Task: estimate the RPBE on rescaled rev-vdW-DF2 geometries result for H at a subsurface interstitial site of FM Ni(111) (H: 2.1 at./nm², strongest-binding site 2.15–4.3 Å deep).
Answer: E_abs = E(host + H) − E(host) − ½ E(H2, gas) 0.28 eV

Q: What does rev-vdW-DF2 give for oxygen interstitial in the subsurface region of Ir(100) (O: 1.7 at./nm², strongest-binding site 2.15–4.3 Å deep) (remark: this method missed its lab check on pure metals; the real surface reconstructs, unlike this one)?
A: The O absorption energy relative to H2O(g) − H2(g) (negative if exothermic) is 4.51 eV and the energy with respect to surface-adsorbed O is 4.11 eV.

Q: What does RPBE on rescaled rev-vdW-DF2 geometries give for interstitial carbon just below the Si/Ti-terminated (210) surface of TiSi (axes b < c < a, 1.0 C atoms/nm², most stable site up to 2.15 Å deep) (remark: the same calculation in rev-vdW-DF2 missed its lab check on pure metals; a host atom moved far off its site)?
A: The absorption energy (C referenced to gas-phase CH4 − 2 H2, negative = exothermic) is 2.40 eV and the energy with respect to surface-adsorbed C is -0.17 eV.

Task: estimate the r²SCAN+rVV10 on rescaled rev-vdW-DF2 geometries result for subsurface interstitial Si under the Al-terminated Al3Ti(110) surface (1.4 Si atoms/nm², most stable site up to 2.15 Å deep) (remark: the same calculation in rev-vdW-DF2 missed its lab check on pure metals; metastable, as a structure with a displaced host atom lies over 1 eV lower).
Answer: absorption energy (Si taken from solid Si, negative if exothermic) 1.48 eV

Q: What does RPBE on rescaled rev-vdW-DF2 geometries give for subsurface interstitial C under the Si-terminated C49-TiSi2(021) surface (axes a < c < b, 1.2 C atoms/nm², most stable site up to 2.37 Å deep) (remark: the same calculation in rev-vdW-DF2 missed its lab check on pure metals; the real surface would probably be partly covered by its own adatoms)?
A: The absorption energy (C referenced to gas-phase CH4 − 2 H2, negative = exothermic) is 2.53 eV and the energy with respect to surface-adsorbed C is 0.88 eV.